Compound & Space group & Method & Remark & Enthalpy of formation [eV atom⁻¹] \\
\hline
LiPbH3 & Pm-3m & DFT-LDA & - & 0.06 \\
MgAg$_6$Cl$_8$ & Fm$\bar{3}$m & WC & doubtful: it includes the strain energy of another functional's geometry & -0.71 \\